When the (22-1) surface of ZnSnAsP in Cc is calculated with r²SCAN+rVV10, the surface energy is 0.97 J/m².